DFT results

* HF2⁻-induced Si–C bond scission in SiF3–CH3 (low-k OSG cluster model) in aqueous solution, associative pathway, 6 additional explicit waters, etchant concentration 1 mol/L: r²SCAN-D4/SMD//B3LYP-D4 (remark: this method missed its lab check) Gibbs free energy of the reactant complex relative to the separated reactants at 25 °C 31.0 kJ/mol, free energy of intermediate 1 (adduct) at 25 °C with respect to the separated reactants 5.8 kJ/mol, Gibbs free energy of TS2 (Si–F bond formation with H transfer) relative to the separated reactants at 25 °C 29.8 kJ/mol, G(INT2, adduct) − G(separated reactants) at 25 °C 19.3 kJ/mol, Gibbs energy of the third transition state relative to the separated reactants (Si-C breaks and H transfer, 25 °C) 99.2 kJ/mol, G(product complex) − G(separated reactants) at 25 °C -90.9 kJ/mol
* o-Hf0.5Zr0.5O2 (Pca2₁, polar), -1% biaxially strained (001) film, disorder represented by a single Hf16Zr16O64 SQS, concerted polarization flip, polar and spacer layers exchanging roles: r²SCAN+rVV10 mean distance moved by the anions relative to the cations 0.591 Å, average effective charge carried by an anion during switching -2.00 e
* HfO2(-111) (monoclinic, fluorinated surface, 18.3 F/nm²), ligand transfer F* + GeCl4 → Cl* + GeFCl3, which hands Cl to a top Hf atom (originally bonded to 5 F and 3 O), surface area of 1.31 nm² per cell: r²SCAN+rVV10 (remark: the starting site has a lower form; the surface is metastable, as it has a lower form) zero-point correction to the activation barrier from the adsorbed state 0.01 eV, zero-point vibrational energy correction to the TS energy, with separated reactants as the zero of energy 0.02 eV, ZPE correction to E_ads before reaction 0.01 eV
* cubic AlNi [#221], vacancy-assisted palladium migration, substitutional on the Al site, paired with V_Al: r2SCAN meta-GGA (remark: not checked against measurements; an upper bound; activation energies built on it missed their lab check) 3D migration barrier 2.36 eV, maximum saddle-point energy of the dopant-moving jumps, with the lowest dopant–vacancy pair as zero 1.06 eV
* h-BN, Br_{N} defect, μ_i = μ_i(pure element) for every species: rev-vdW-DF2 with HSE06 band edges (remark: not converged with the cell's size; not checked against measurements) formation energy with the Fermi level at midgap 8.10 eV, thermodynamically stable charge state at E_F = E_VBM + E_g/2 0.00 e
* adsorbed Al(N(CH3)2)Cl2 on γ-TiAl(110) with Al termination: optB88-vdW//rev-vdW-DF2 (remark: the same calculation in rev-vdW-DF2 missed its lab check) adsorption energy E_ads (negative = bound) -2.47 eV, formation energy w.r.t. Al(s) + CH4(g) + NH3(g) + HCl(g) + H2(g) -3.30 eV
* InGaZnO4 (amorphous), O atom (bonded to 2 In and 2 Zn at 1.96 to 2.30 Å), quenched sample no. 4, free of defects: HSE06 on r²SCAN geometries (remark: such values missed their lab check; a learned potential made the glass) ¹⁷O quadrupole coupling constant (C_Q) -3.40 MHz
* amorphous SiO2 with 4.1 OH per nm², inhibitor layer of butyltrihydroxysilane (bound by Si(nBu)(OH)3 + H* → SiC4H11O2* + H2O), 1.45 nm² cell: optB88-vdW//r²SCAN+rVV10 (remark: r2SCAN+rVV10 missed its lab check on layers' densities and losses; one patch of a glass that a learned potential made; the slab has a lower form) reaction energy per newly adsorbed molecule as the surface density rises from 0 to 0.7 molecules/nm² -1.16 eV, reaction energy per newly adsorbed molecule as the surface density rises from 0.7 to 1.4 molecules/nm² -0.95 eV, reaction energy per newly adsorbed molecule as the surface density rises from 1.4 to 2.1 molecules/nm² -0.95 eV, reaction energy per newly adsorbed molecule as the surface density rises from 2.1 to 2.8 molecules/nm² -0.93 eV, reaction energy per newly adsorbed molecule as the surface density rises from 2.8 to 3.4 molecules/nm² -0.55 eV
* cubic Ge [#227], under uniaxial tension along [221], all other stress components relaxed: r2SCAN meta-GGA strain perpendicular to both the pulling direction and [1-10] at 1% axial extension -0.3 %, strain perpendicular to both the pulling direction and [1-10] at 2.5% axial extension -0.6 %, strain perpendicular to both the pulling direction and [1-10] at 5% axial extension -1.3 %, strain perpendicular to both the pulling direction and [1-10] at 7.5% axial extension -1.9 %, strain perpendicular to both the pulling direction and [1-10] at 10% axial extension -2.5 %, strain perpendicular to both the pulling direction and [1-10] at 12.5% axial extension -3.2 %
* cubic zinc-blende GaN with 25% of the cations substituted by Zn and 25% by Si, fully relaxed Ga24Zn12Si12N48 supercell, one special quasi-random structure: r²SCAN+rVV10 effective number of nearest neighbors of Ga 3.9, mean interatomic distance from Ga to its bonded neighbors 1.934 Å, effective number of nearest neighbors of Si 3.9, mean interatomic distance from Si to its bonded neighbors 1.765 Å, effective number of nearest neighbors of Zn 3.9, mean interatomic distance from Zn to its bonded neighbors 1.999 Å
* TiN(111), with a full layer of O in the places of the next N, and H on one O in three, F atom (bonded to Ti of the surface; one of 2 alike) of reacted F2 (split into 2 × F (on Ti)), coverage 1.08 per nm²: r²SCAN+rVV10 (remark: an idealized termination; other products may be lower) F–Ti bond length to the surface 1.80 Å, z − z(top heavy atom of the adsorbate-free surface) 2.4 Å
* amorphous Al2O3 with 7.2×10¹⁴ OH/cm², inhibitor layer of imidazole (bound by imidazole → imidazole*), 1.11 nm² supercell, coverage of 0.9 molecules/nm²: transition-state theory on r²SCAN+rVV10 (remark: this method missed its lab check on layers' densities and losses; one patch of a glass that a learned potential made; the slab has a lower form) lg(k_des/s⁻¹), molecular desorption, T = 150 °C 0.3, lg(k_des/s⁻¹), molecular desorption, T = 250 °C 3.6, lg(k_des/s⁻¹), molecular desorption, T = 350 °C 5.8, lg(k_des/s⁻¹), molecular desorption, T = 450 °C 7.3
* amorphous oxide of In and Zn in the atomic ratio 1:3, O atom (bonded to 2 In and 2 Zn; 3.35 Å from the defect) (the lower in coupling of 2 such) at interstitial H (charge -1; as a hydroxyl; nearest metals Zn at 2.3 Å, Zn at 2.4 Å, In at 2.7 Å, Zn at 2.7 Å and Zn at 2.8 Å): r2SCAN meta-GGA (remark: such values missed their lab check; a learned potential made the glass; it may ionize in a larger cell; metals trap two of the electrons, and in HSE06 such forms are almost never as stable as charge +1; the sign means little, as η is near 1) ¹⁷O quadrupole coupling constant (C_Q) -1.76 MHz, electric-field-gradient (EFG) asymmetry η 0.91
* Si(111) surface with all other sites capped by H, band of the symmetric Ge-H stretch of GeH3 bonded to Si (one mode per cell) at the reacting site after the step GeH4(g) → GeH3* + H* (at two neighbouring top atoms (bare Si and bare Si)), in-plane cell area of 1.2 nm²: GGA-PBEsol (remark: not checked against measurements; the product may have lower forms; rough, from few k-points) IR intensity per cell summed over both in-plane directions 1.2 km/mol
* reaction Rh(cod)Cp(g) + 35/2 HCHO(g) → Rh(s) + 35/2 CO(g) + 13 CH4(g), cod: 1,5-cyclooctadiene: rev-vdW-DF2 (remark: this method missed its lab check, putting depositions too far uphill) ΔE_elec of reaction -6.68 eV, reaction free energy ΔG(T = 200 °C, p_i = 1 bar for each gas) -15.39 eV, reaction free energy ΔG(T = 300 °C, p_i = 1 bar for each gas) -17.11 eV, reaction free energy ΔG(T = 400 °C, p_i = 1 bar for each gas) -18.80 eV
* amorphous HfO2 on an amorphous InGaZn4O7 substrate, O atom (bonded to 1 Ga at 1.83 Å, 2 Zn at 2.02 to 2.17 Å and 1 In at 2.24 Å; 6.6 Å into the amorphous InGaZn4O7 from the interface) in a stack: HSE06 hybrid DFT (remark: one small model of the interface) IAO partial charge on O in the ground state -1.01 e
* the gas-phase dissociative ionization e⁻ + GaH2(NEt2) → GaH(NEt2) + H⁺ + 2 e⁻: CCSD(T)//ωB97X-D3(BJ) (remark: not checked against measurements) thermochemical threshold at 0 K 17.10 eV
* free-standing slab model of the anatase (I41/amd) TiO2 (100) surface containing 8 cation layers, (2×1) surface cell of 72 Å², 10 H2O adsorbed per side: r²SCAN on r²SCAN+rVV10 geometries (remark: not checked against measurements; some molecules are loosely bound and turn easily; sensitive to the arrangement of H) magnitude of the vacuum-level step across the film 0.00 eV
* Ru [P63/mmc], jump of one solute Cr atom into a neighboring Ru vacancy, 2.64 Å jump with fractional vector 0.33, 0.67, 0.5: RPBE + a wind-force scattering model (remark: the same calculation in r2SCAN missed its lab check; the functionals differ widely; its sign is often wrong in transition metals) wind effective charge–resistivity product K for current along the hop direction (negative if the atom is pushed with the electrons) 111 micro-ohm cm
* Si3N4 on the polar faces of GaN, Si atom (bonded to 3 N at 1.68 to 1.72 Å and 1 Si at 2.33 Å; 4.0 Å from the defect's centre; 2.3 Å into the amorphous Si3N4 from the interface at the N face (000-1) of GaN) at an N vacancy (charge -1; 5.5 Å into the amorphous Si3N4 from the interface at the Ga face (0001) of GaN) in a stack: HSE06 hybrid DFT (remark: one small model of the interface; includes a wider rearrangement of the stack; atoms move off their sites; a bond of the stack has broken) IAO partial charge on Si in the ground state 1.10 e
* dissociation of adsorbed CH2 into adsorbed CH and adsorbed H on the Si-terminated (021) surface of C49-TiSi2 (indexed with a < c < b): rev-vdW-DF2 (remark: not checked against measurements) energy of reaction with all species adsorbed separately -0.33 eV
* hexagonal GaN, Fe_{i} defect, charge +3, spin 5/2, about C3v symmetry, nucleus: Ga with 4 N at 1.93 to 2.05 Å, 3.99 Å from the atom with the most spin, mean of 3 alike: r²SCAN on HSE06 geometries (remark: the isotropic part lacks core polarization; in a test radical the isotropic part was over 25% off the all-electron value) gallium-69 contact hyperfine constant 12.8 MHz, ⁶⁹Ga anisotropic hyperfine parameter b (A∥ = a + 2b) 2.09 MHz
* SiH3OC(CH3)(CHC(CH3)(O))(ads) on Co(0001): rev-vdW-DF2 (remark: this method missed its lab check; a lower, chelated state may have been missed; some starts fell apart, so it may be short-lived) adsorption energy E_ads (negative = bound) -0.89 eV, E_form using CH4, H2O, SiH4 and H2 gases as references 4.25 eV
* otherwise H-terminated 4H-SiC(000-1) with bilayer steps, reaction SiH3* → SiH2* + H* (decomposition of an adsorbed fragment; the group's H moves to a surface Si atom that is two bonds from its site) at two neighbouring atoms of a step's edge (Si-SiH3 and bare Si), A = 2.62 nm² per surface cell: HSE06-D3(BJ)//r²SCAN+rVV10 (remark: not checked against measurements) ΔE_rxn -0.17 eV